Calculated properties

formula & system & functional & remark & ⁹¹Zr principal hyperfine coupling constant of smallest magnitude [MHz] & ⁹¹Zr principal hyperfine coupling constant of intermediate magnitude [MHz] & largest-magnitude principal value of the ⁹¹Zr hyperfine tensor [MHz] \\
\hline
m-ZrO2 & N_i, charge +2, spin 1/2, about C1 symmetry, nucleus: Zr with 7 O at 2.04 to 2.46 Å, 3.3 Å from the atom with the most spin & HSE & the isotropic part is numerically unsure by about 3 MHz; the isotropic part lacks core polarization & -5.59 & -5.73 & -9.70 \\